Within r²SCAN, tetragonal Zr₃TcHg₂ (No. 123) is found to have a Fermi-level DOS projected onto Zr 4d orbitals (per eV per Zr atom) of 1.01, a Fermi-level DOS projected onto Tc 4d orbitals (per eV per Tc atom) of 0.28 and a Fermi-level DOS projected onto Hg 5d orbitals (per eV per Hg atom) of 0.047.
monoclinic CaAu₁₁Sn (No. 12) was studied in r²SCAN, where its Fermi-level DOS projected onto Ca 3d orbitals (per eV per Ca atom) equals 0.21, its Fermi-level DOS projected onto Au 5d orbitals (per eV per Au atom) equals 0.075, its Fermi-level DOS projected onto Sn 5s orbitals (per eV per Sn atom) equals 0.10 and its Fermi-level DOS projected onto Sn 5p orbitals (per eV per Sn atom) equals 0.40.